DFT results

| compound | symmetry | system | functional | remark | result |
|---|---|---|---|---|---|
| (100) lithium hafnate surface | C2/m | d_slab = 4.7 Å | HSE06@PBE | - | theoretical band gap Eg 5.93 eV |
| MgGa3 | P63/mmc | - | DFT (PBEsol) | doubtful | electronic DOS in a window of about ±0.4 eV centered on the Fermi energy 0.416 states/eV per atom |
| Hf2Ge | I4/mcm | neutral missing Ge atom, 24 atoms per supercell | r2SCAN meta-GGA | - | electronic DOS in a window of about ±0.4 eV centered on the Fermi energy 0.458 states/eV per atom |
| Mn3Sn | P63/mmc | (0001) surface, 8.5 Å film | DFT (PBE) | doubtful: it includes the strain energy of another functional's geometry | surface formation energy 1.63 J/m² |
| (100) Sr4As2O surface | I4/mmm | d_slab = 4.9 Å | DFT (PBE) | - | CBM depth below vacuum 2.01 eV |
| WTe2 | - | I substituting for Te in a sheet, under +2% of biaxial strain in its plane, 7.14% I | DFT (PBEsol) | - | out-of-plane distance between the outermost atoms 3.593 Å; average distance from the dopant site to its 3 nearest neighbors 2.760 Å; areal strain based on area per atom 0.000 % |
| B2 ScAg | - | neutral missing Sc atom, 32 atoms per supercell | DFT (PBE) | - | electronic DOS in a window of about ±0.4 eV centered on the Fermi energy 0.965 states/eV per atom |
| BiSbTe3 | R3m | sheet, 3 layers | PBE+D3(BJ) | - | energy of cleavage 0.48 J/m² |
| Sn2S3Se | Cm | - | DFT-LDA | - | cell volume per atom 22.3 Å³/atom |
| lithium osmate | R-3c | - | DFT (PBEsol) | - | cell volume per atom 9.8 Å³/atom |
| SrBiO2I | Cmcm | - | DFT (PBEsol) | - | formation energy from the elements -1.95 eV/atom |
| TiCo6Si5Ge | P-6m2 | - | DFT (PBE) | - | electronic DOS in a window of about ±0.4 eV centered on the Fermi energy 0.700 states/eV per atom; excess enthalpy over a mechanical mixture of P6/mmm TiCo6Ge6 and P6/mmm TiCo6Si6 13.08 meV/atom |